| formula | system | theory | remark | log10 of the defect's diffusivity in cm²/s (charge +1, at 100 °C) | log10 of the defect's diffusivity in cm²/s (charge +1, at 200 °C) | log10 of the defect's diffusivity in cm²/s (charge +1, at 300 °C) | log10 of the defect's diffusivity in cm²/s (charge +1, at 400 °C) |
|---|---|---|---|---|---|---|---|
| interstitial hydrogen in amorphous InGaZnO4 quenched at 3 K/ps | 168-atom sample no. 2 | HSE06 + transition-state theory with r²SCAN prefactors | a learned potential made the glass; the activation energy is too high, to judge by measurements | -18.9 | -15.1 | -12.6 | -10.8 |